{"compound": "monoclinic hafnium oxide", "system": "Mo at an interstitial site, charge +2, spin 1, about Ci symmetry, nucleus: Hf with 7 O at 2.03 to 2.25 Å, 3.3 Å from the atom with the most spin, mean of 2 alike", "method": "r2SCAN on HSE06 geometries", "remark": "hardly checked against measurements for such a metal; the ground state is unsure; the isotropic part lacks core polarization", "isotropic component of the ¹⁷⁷Hf hyperfine tensor [MHz]": 2.26, "axial hyperfine constant b of hafnium-177 with A∥ = a + 2b [MHz]": 0.11}